Calculated properties

At the DFT-r2SCAN level, BaBi$_{2}$Nb$_{2}$O$_{9}$ (space group No. 139) shows a V/N of 13.7 Å^3/atom.
According to r²SCAN, of the electrons alone, at long wavelengths, Pb$_{2}$Sc$_{2}$O$_{5}$ (space group No. 55) has a refractive index n of 2.370 and a birefringence Δn of 0.040.
According to DFT-r2SCAN, Cd2As3I (space group C2/c) has a CBM effective mass of 0.30 m_e.
According to DFT-HSE06, SrSn$_{2}$Se$_{4}$ (space group No. 40) has a calculated E$_{g}$ of 1.44 eV.